First-principles data

Calculations on an O atom (bonded to 3 In and 1 Ga; 2.95 Å from the defect) at an O vacancy (charge 0; the missing O was bonded to 2 In and 1 Zn; nearest metals Zn at 1.6 Å, In at 1.9 Å, In at 1.9 Å, Ga at 3.3 Å and Zn at 3.6 Å) in amorphous InGaZnO4 (cooled at 3 K/ps) with r2SCAN (remark: such values missed their lab check; a learned potential made the glass) yield a nuclear quadrupole coupling constant C_Q of ¹⁷O of 1.66 MHz and a quadrupolar asymmetry of 0.82.

With HSE06 on r2SCAN geometries, we obtain for an O atom (bonded to 1 In and 3 Zn; 4.00 Å from the defect) at interstitial H (charge +1; as a hydroxyl; nearest metals Zn at 2.5 Å, Zn at 2.5 Å, Zn at 2.6 Å, Zn at 2.7 Å and Ga at 3.2 Å) in amorphous In-Ga-Zn oxide (In:Ga:Zn = 1:1:4) (remark: such values missed their lab check; a learned potential made the glass) a nuclear quadrupole coupling constant C_Q of ¹⁷O of -2.86 MHz.

Calculations on an O atom (bonded to 1 In and 2 Ga; 3.10 Å from the defect) at an O vacancy (charge 0; the missing O was bonded to 3 Ga; nearest metals Ga at 1.6 Å, Ga at 1.7 Å, Ga at 2.4 Å, Ga at 2.8 Å and Ga at 3.2 Å) in amorphous In-Ga-Zn-O (In:Ga:Zn = 1:4:1) with HSE06 on r2SCAN geometries (remark: such values missed their lab check; a learned potential made the glass) yield a nuclear quadrupole coupling constant C_Q of ¹⁷O of 5.57 MHz.

With HSE06 on r2SCAN geometries, we obtain for an O atom (of a hydroxyl; neighbours In at 2.08 Å (which has 5 O), In at 2.28 Å (4 O), Zn at 2.29 Å (5 O); H at 0.986 Å; 0.99 Å from the defect) at interstitial H (charge -1; as a hydroxyl; nearest metals Zn at 2.3 Å, In at 2.5 Å, In at 2.8 Å, Zn at 2.8 Å and Ga at 3.1 Å) in amorphous In-Ga-Zn-O (In:Ga:Zn = 1:1:2) (remark: such values missed their lab check; a learned potential made the glass; it may ionize in a larger cell; metals trap two of the electrons, and in HSE06 such forms are almost never as stable as charge +1; includes a lasting rearrangement of the glass) a nuclear quadrupole coupling constant C_Q of ¹⁷O of -5.39 MHz and a quadrupolar asymmetry of 0.78.

With LAK on r2SCAN geometries, we obtain for an O atom (bonded to 2 In and 1 Zn; 3.28 Å from the defect) at an O vacancy holding two H (charge +2; as one H on metal and a hydroxyl; the missing O was bonded to 1 In, 1 Ga and 2 Zn; nearest metals In at 1.8 Å, Zn at 2.0 Å, Zn at 2.2 Å, Ga at 2.4 Å and Zn at 3.6 Å) in amorphous In-Ga-Zn-O (In:Ga:Zn = 2:1:1) (remark: such values missed their lab check; a learned potential made the glass) a nuclear quadrupole coupling constant C_Q of ¹⁷O of 4.54 MHz.

With r2SCAN, we obtain for an O atom (bonded to 3 In and 1 Ga at 1.87 to 2.51 Å) in amorphous In-Ga-Zn oxide (In:Ga:Zn = 3:1:1) (defect-free, quenched sample 2) (remark: such values missed their lab check; a learned potential made the glass) a nuclear quadrupole coupling constant C_Q of ¹⁷O of 3.25 MHz and a quadrupolar asymmetry of 0.64.

Calculations on an O atom (bonded to 2 Ga and 2 Zn; 2.99 Å from the defect) at an O vacancy holding one H (charge -1; as H on metal; the missing O was bonded to 1 In, 1 Ga and 1 Zn; nearest metals Zn at 1.5 Å, Ga at 1.6 Å, In at 2.4 Å, Ga at 3.1 Å and Zn at 3.3 Å) in amorphous In-Ga-Zn-O (In:Ga:Zn = 1:3:2) with r2SCAN (remark: such values missed their lab check; a learned potential made the glass; the structure isn't a minimum in HSE06; metals trap two of the electrons, and in HSE06 such forms are almost never as stable as charge +1) yield a nuclear quadrupole coupling constant C_Q of ¹⁷O of -1.82 MHz and a quadrupolar asymmetry of 0.64.

Calculations on an O atom (bonded to 3 Ga; 3.39 Å from the defect) at interstitial H (charge +1; as a hydroxyl; nearest metals Ga at 2.3 Å, Ga at 2.3 Å, Ga at 2.8 Å, Ga at 2.8 Å and Ga at 3.2 Å) in amorphous Ga2O3 with r2SCAN (remark: such values missed their lab check; a learned potential made the glass; the sign means little, as η is near 1) yield a nuclear quadrupole coupling constant C_Q of ¹⁷O of -3.97 MHz and a quadrupolar asymmetry of 0.95.

With LAK on r2SCAN geometries, we obtain for an O atom (bonded to 2 In, 1 Ga and 1 Zn; 3.44 Å from the defect) at an O vacancy (charge 0; the missing O was bonded to 1 In, 1 Ga and 1 Zn; nearest metals Ga at 1.7 Å, In at 1.8 Å, Zn at 2.5 Å, Zn at 3.3 Å and Zn at 3.5 Å) in amorphous In-Ga-Zn oxide (In:Ga:Zn = 1:3:6) (remark: such values missed their lab check; a learned potential made the glass) a nuclear quadrupole coupling constant C_Q of ¹⁷O of 5.31 MHz.

With r2SCAN, we obtain for an O atom (bonded to 4 In; 3.69 Å from the defect) at an O vacancy (charge +2; the missing O was bonded to 3 In; nearest metals In at 1.7 Å, In at 2.3 Å, In at 2.4 Å, In at 3.1 Å and In at 3.3 Å) in amorphous In-Ga-Zn-O (In:Ga:Zn = 10:1:1) (remark: such values missed their lab check; a learned potential made the glass; includes a lasting rearrangement of the glass; the sign means little, as η is near 1) a nuclear quadrupole coupling constant C_Q of ¹⁷O of 2.10 MHz and a quadrupolar asymmetry of 0.95.

With r2SCAN, we obtain for an O atom (bonded to 1 In and 3 Ga at 1.86 to 2.29 Å) in amorphous In-Ga-Zn-O (In:Ga:Zn = 2:2:1) (quenched structure 1, no defects) (remark: such values missed their lab check; a learned potential made the glass) a nuclear quadrupole coupling constant C_Q of ¹⁷O of -1.73 MHz and a quadrupolar asymmetry of 0.18.

Calculations on an O atom (bonded to 2 Ga and 1 Zn; 3.92 Å from the defect) at interstitial H (charge +1; as a hydroxyl; nearest metals Ga at 2.4 Å, Zn at 2.5 Å, Zn at 2.5 Å, Zn at 2.6 Å and Zn at 2.8 Å) in amorphous Ga-Zn oxide (Ga:Zn = 1:2) with LAK on r2SCAN geometries (remark: such values missed their lab check; a learned potential made the glass; includes a lasting rearrangement of the glass) yield a nuclear quadrupole coupling constant C_Q of ¹⁷O of 4.99 MHz.

With HSE06 on r2SCAN geometries, we obtain for an O atom (bonded to 3 In; 2.61 Å from the defect) at an O vacancy holding two H (charge 0; as two H on metals; the missing O was bonded to 4 In; nearest metals In at 2.1 Å, In at 2.2 Å, In at 2.6 Å, In at 2.6 Å and In at 3.3 Å) in amorphous In-Ga-Zn-O (In:Ga:Zn = 4:2:3) (remark: such values missed their lab check; a learned potential made the glass) a nuclear quadrupole coupling constant C_Q of ¹⁷O of 6.31 MHz.

Calculations on an O atom (bonded to 2 In and 2 Zn at 2.03 to 2.23 Å) in amorphous In-Ga-Zn-O (In:Ga:Zn = 5:1:6) (quenched structure 3, no defects) with HSE06 on r2SCAN geometries (remark: such values missed their lab check; a learned potential made the glass) yield a nuclear quadrupole coupling constant C_Q of ¹⁷O of 2.74 MHz.

Calculations on an O atom (bonded to 1 In, 1 Ga and 2 Zn at 1.83 to 2.17 Å) in amorphous In-Ga-Zn-O (In:Ga:Zn = 4:1:1) (quenched structure 2, no defects) with LAK on r2SCAN geometries (remark: such values missed their lab check; a learned potential made the glass) yield a nuclear quadrupole coupling constant C_Q of ¹⁷O of -2.40 MHz.

Calculations on an O atom (bonded to 2 In and 2 Zn; 3.23 Å from the defect) at interstitial H (charge -1; as a hydroxyl; nearest metals Zn at 2.4 Å, Zn at 2.4 Å, In at 2.5 Å, In at 2.6 Å and Zn at 3.4 Å) in amorphous indium-zinc oxide (1:3 In:Zn) with r2SCAN (remark: such values missed their lab check; a learned potential made the glass; it may ionize in a larger cell; metals trap two of the electrons, and in HSE06 such forms are almost never as stable as charge +1) yield a nuclear quadrupole coupling constant C_Q of ¹⁷O of -1.43 MHz and a quadrupolar asymmetry of 0.69.